| Formula | Space group | Method | Remark | Energy relative to the composition-weighted average of CrRh and CrIr in their P4/mmm forms [meV/atom] |
|---|---|---|---|---|
| Cr2IrRh | P4/mmm | LAK | doubtful: it includes the strain energy of another functional's geometry | -9.192 |
| Cr4Ir3Rh | I4/mmm | MS-PBEl | doubtful: the cell and its end members may not have kept one structure | -4.124 |